Simulation summary

r²SCAN run on intermetallic V₂Pt₉In (P4/mmm) finished: magnitude of the In quadrupole coupling constant = 57.8 MHz, maximum indium nuclear quadrupole resonance (NQR) frequency = 9.63 MHz
r2SCAN+U run on Fe₄(PO₄)₃(OH)₃ (C2/c) finished: first-neighbor distance r(H–O) = 0.97 angstrom, first-neighbor distance r(P–O) = 1.52 angstrom, first-neighbor distance r(Fe–O) = 1.90 angstrom
r2SCAN+rVV10 run on osmium oxide tetrafluoride (P2₁2₁2₁) finished: calculated direct band gap = 0.95 eV, calculated band gap including spin-orbit coupling = 0.97 eV
r²SCAN run on Ti₆PdGaN₂ (titanium palladium gallium nitride) (Fm-3m) finished: occupation n_4p per Ga atom = 2.8, gallium 4p band centre (filled states only, Fermi level at zero) = -2.56 eV, occupation n_2p per N atom = 4.2, nitrogen 2p band centre (filled states only, Fermi level at zero) = -5.63 eV
r²SCAN run on intermetallic NiRhPt₂ (Cmmm) finished: interband contribution to ε2 at 0.5 eV = 139, interband contribution to ε2 at 0.75 eV = 69, interband contribution to ε2 at 1 eV = 45, interband contribution to ε2 at 1.25 eV = 37, interband contribution to ε2 at 1.5 eV = 35, interband contribution to ε2 at 2 eV = 24
r2SCAN+rVV10 run on C₂H₄CuN₈O₂ (P-1) finished: elastic stiffness C45 = -3.5 GPa, elastic stiffness C46 = 2.7 GPa, elastic stiffness C56 = 0.0 GPa
r2SCAN+U run on NaCrF6 (Pnma) finished: occupation n_3d per Cr atom = 3.6, band center ε_3d − E_VBM of occupied Cr states = -4.40 eV, occupation n_2p per F atom = 5.5, band center ε_2p − E_VBM of occupied F states = -2.81 eV
r²SCAN run on Au₄SnSb₃ (gold tin antimonide) (Imm2) (remark: metallic, and in good metals electrons carry most of the heat) finished: Pugh's ratio B/G = 4.95, speed of sound (longitudinal) = 3.21 km s⁻¹, transverse sound velocity = 1.28 km s⁻¹, average speed of sound = 1.45 km s⁻¹, Debye temp. = 151 K, κph,min = 0.39 W/m·K